Computed values

compound, symmetry, theory, largest long-lived d-shell local moment in the paramagnetic state [Bohr magnetons], maximum equal-time d-shell moment [Bohr magnetons], mass enhancement m*/m
Rh2AlSi2, P-3m1, PBEsol+DMFT, 0.037, 1.115, 1.032